DFT results

Ca5GaGe2 (space group I4/mcm), neutral Ga vacancy, 32-atom cell by vdW-DF-cx => density of states within about 0.4 eV of the Fermi level 0.574 states/eV per atom